Calculated properties

Calculations on a C atom (bonded to 3 H and N; one of 6 alike) of intact adsorbed HfCp(NMe2)3 on bare (0001) face of beta-Si3N4 (surface concentration Γ = 0.67 nm⁻²) with PBEsol ΔSCF on r2SCAN+rVV10 geometries (remark: not checked against measurements; the surface is metastable, as it has a lower form; partly dissociated, with a bond stretched by over 18%; at best metastable, as a reacted form is lower) yield a binding-energy shift of the C 1s photoelectron line from that of C with 3 H and one N as bonded neighbours in the gaseous HfCp(NMe2)3 precursor of 0.42 eV.
Calculations on a short-circuited TiN(111)/Al0.67Sc0.33N(0001)/TiN(111) capacitor with a wurtzite film and Ti-terminated electrodes (8 cation planes thick, ordered alloy with zigzag chains of the rarer cation, rock-salt TiN strained to fit the film, abrupt single-domain model, with 1 N removed and 1 O added for each outermost cation at its top interface, polarized away from the top interface, planes counted from the interface that the polarization points away from) with r2SCAN+rVV10 (remark: not checked against measurements; the electrode is strained by up to 5.6%) yield an average atoms-in-molecules (AIM) charge per cation in cation layer 1 of 1.74 e, an average atoms-in-molecules (AIM) charge per cation in cation layer 2 of 2.23 e, an average atoms-in-molecules (AIM) charge per cation in cation layer 3 of 2.23 e, an average atoms-in-molecules (AIM) charge per cation in cation layer 4 of 2.23 e, an average atoms-in-molecules (AIM) charge per cation in cation layer 5 of 2.23 e and an average atoms-in-molecules (AIM) charge per cation in cation layer 6 of 2.23 e.